DFT results

C$_{7}$H$_{7}$BO$_{3}$ in Cc
functional: r2SCAN+rVV10
m$_{e}$*: 7.50 m0

double perovskite LiLa$_{2}$NbO$_{6}$
functional: DFT-r2SCAN
m$_{e}$*: 2.80 m0

C$_{6}$H$_{9}$Cl$_{3}$N$_{2}$O$_{5}$Sn in P-1
functional: r2SCAN+rVV10
m$_{e}$*: 3.30 m0

V$_{2}$O$_{3}$F$_{3}$ in P1
functional: r2SCAN+U
m$_{e}$*: 39.00 m0

K$_{3}$CaPu$_{2}$O$_{9}$ in P-3m1
functional: DFT-r2SCAN
m$_{e}$*: 5.20 m0

CsTaI$_{6}$ in C2/c
functional: r2SCAN+rVV10
m$_{e}$*: 1.90 m0

CsPdCr$_{2}$O$_{8}$ in P-3
functional: DFT-r2SCAN
m$_{e}$*: 3.90 m0

C$_{10}$H$_{10}$MnN$_{4}$O$_{10}$ in P2$_{1}$/c
functional: r2SCAN+rVV10
m$_{e}$*: 6.10 m0

Dy2Ru2O7 in Fd-3m
functional: DFT-r2SCAN
m$_{e}$*: 1.30 m0

KFeCrF$_{6}$ in C2/c
functional: r2SCAN+U
m$_{e}$*: 30.00 m0

C$_{6}$H$_{12}$CaO$_{12}$Zn in C2/c
functional: r2SCAN+rVV10
m$_{e}$*: 1.60 m0

Ruddlesden-Popper Sr2TiO4 in I4/mmm
functional: DFT-r2SCAN
m$_{e}$*: 0.68 m0

C$_{18}$H$_{13}$Br in P-1
functional: r2SCAN+rVV10
m$_{e}$*: 2.60 m0

Rb3LiSe2 in Ibam
functional: r2SCAN+rVV10
m$_{e}$*: 0.32 m0

KCu$_{2}$NbSe$_{4}$ in Ama2
functional: r2SCAN+rVV10
m$_{e}$*: 1.90 m0

Sc$_{2}$IrO$_{6}$ in P4$_{2}$/mnm
functional: DFT-r2SCAN
m$_{e}$*: 2.00 m0

KNiPaS$_{3}$ in Cmcm
functional: DFT-r2SCAN
m$_{e}$*: 13.00 m0

RbKSb2S4 in C2, monoclinic
functional: r2SCAN+rVV10
m$_{e}$*: 0.66 m0

LaTa(PO4)2(SO4) in Cc
functional: DFT-r2SCAN
m$_{e}$*: 5.50 m0

WSeS in P-3m1
functional: r2SCAN+rVV10
m$_{e}$*: 0.57 m0

Rb$_{2}$KInF$_{6}$ in Fm-3m
functional: DFT-r2SCAN
m$_{e}$*: 0.56 m0

C10H8BrN3O2 in P-1
functional: r2SCAN+rVV10
m$_{e}$*: 8.90 m0

RaCrP$_{2}$O$_{7}$ in P-1
functional: r2SCAN+U
m$_{e}$*: 41.00 m0

AgNiF$_{3}$ in R-3
functional: r2SCAN+U
m$_{e}$*: 0.53 m0